Calculated properties

crystal & space group & method & ρ$_{calc}$ [g/cm³] & energy relative to competing phases [meV per atom] \\
\hline
vanadium(V) bromide (VBr$_5$) & C2/m & r²SCAN+D4 & 4.34 & 35 \\
SiH3F & Cmc21 & rev-vdW-DF2 & 1.22 & 47 \\
HgSi$_2$H$_6$ & Pnnm & r²SCAN+D4 & 3.41 & 64 \\
double perovskite Ba2CdWO6 & - & r²SCAN+U & 7.57 & -31 \\